Computed values

r2SCAN run on MnMoAs (F-43m) finished: lattice constant a = 5.609 Å, density = 8.502 g/cm³, mean distance to the nearest neighbour = 2.429 Å
r2SCAN+D3(BJ) run on Nb2WS4Se2 (P3m1) finished: energy of formation = -1.04 eV/atom